DFT results

formula	space group	functional	me* [m_0]
La3YTe6	Pnnm	r²SCAN+rVV10	0.41
C8H2ClIN2S2Se2	Pc	r²SCAN+rVV10	7.00
C12H8B2Br2O2	P21/c	r²SCAN+rVV10	4.00
indium tantalate	C2/m	r2SCAN	0.73
AlAsO4	I-4	r2SCAN	0.57
C9H10ClNO2	P-1	r²SCAN+rVV10	11.00
Ag2PtF8	C2/m	r2SCAN	5.50
BiAlGeO5	C2/c	r2SCAN	0.95
C4H20B20Te4	P-1	r²SCAN+rVV10	1.80
LiZn4P3	R-3m	r2SCAN	0.26
NaScTe2	R-3m	r²SCAN+rVV10	0.65
Na2CeBiSe4	P2/m	r²SCAN+rVV10	0.37
TlMnF4	C2/c	r²SCAN+U	4.70
KVTeO5	P2_1/c	r2SCAN	4.80
PbU2S5	P2_1/c	r2SCAN	13.00
CsIn3	I-4m2	r2SCAN	0.15
K2PbGeBr6	R3	r²SCAN+rVV10	0.59
Mg3MnI8	R-3m	r²SCAN+U+rVV10	1.10
TbTmMgS4	Imma	r2SCAN	0.47
CsZnInAs2	C2/m	r²SCAN+rVV10	0.34
C7H6ClN5Zn	P2_1/c	r²SCAN+rVV10	16.00
NaYGeCl6	P-31c	r²SCAN+rVV10	5.10
Cs2NaPO4	P2_1/m	r2SCAN	0.42
MnInSnCl5	C2/c	r²SCAN+U+rVV10	1.10
CuUI6	C2	r²SCAN+rVV10	9.40
barium platinate	P6_3mc	r2SCAN	2.20
Ba2Bi	P4/nmm	r²SCAN+rVV10	0.36
NaMgTiCl6	C2/c	r²SCAN+U	9.30
AgV2AsO8	P-3m1	r2SCAN	2.00
C7H5ClN2O	P2_1/c	r²SCAN+rVV10	6.50
Ta3SIBr6	P3m1	r²SCAN+rVV10	3.10
Ba11Nb6S28	P1	r²SCAN+rVV10	0.90